Crystal	Space group	Case	Functional	Carbon-13 contact hyperfine coupling [MHz]	b(¹³C) (where A∥ = a + 2b) [MHz]	Voronoi spin population of the atom [electrons]
4H-SiC	P63mc	vanadium (V, which isn't a vacancy) on Si's site next to a vacancy of C, 4H polytype, charge +2, spin 1/2, on the hexagonal site of C and the quasi-cubic site of Si, about Cs symmetry, nucleus: C with 3 Si at 1.88 to 1.90 Å and 1 V at 1.93 Å, 1.93 Å from the atom with the most spin, mean of 2 alike	PBEsol on HSE06 geometries	-10.6	-1.13	-0.017
cubic diamond (C)	-	substitutional Nb, charge 0, spin 1/2, about D2d symmetry, nucleus: C with 4 C at 1.49 to 1.56 Å, 2.6 Å from the atom with the most spin, mean of 8 alike	PBEsol on HSE06 geometries	40.4	1.79	0.017